{"compound": "PbCdTe2O6", "space_group": "Pm", "method": "DFT (PBEsol)", "mean distance from Te to its 3 nearest neighbours [Å]": 1.951}
{"compound": "Bi2InSbTeSe5", "space_group": "Cm, monoclinic", "method": "PBE+D3(BJ)", "mean distance from Te to its 3 nearest neighbours [Å]": 2.965, "mean distance from Se to its 3 nearest neighbours [Å]": 2.865}
{"compound": "Pd4Se4TeS3", "space_group": "P1", "method": "DFT (PBEsol)", "mean distance from Te to its 3 nearest neighbours [Å]": 2.562}
{"compound": "Bi2TeSSe", "space_group": "Pm, monoclinic", "method": "PBE+D3(BJ)", "mean distance from Te to its 3 nearest neighbours [Å]": 3.088, "mean distance from S to its 3 nearest neighbours [Å]": 2.883}
{"compound": "ordered InTe0.5Se0.5", "space_group": "Cm, monoclinic", "method": "PBE+D3(BJ)", "mean distance from Te to its 3 nearest neighbours [Å]": 2.842}
{"compound": "ordered W0.75Mo0.25Te0.25Se1.75", "space_group": "Pm, monoclinic", "method": "PBE+D3(BJ)", "mean distance from Te to its 3 nearest neighbours [Å]": 2.793, "mean distance from Se to its 3 nearest neighbours [Å]": 2.564}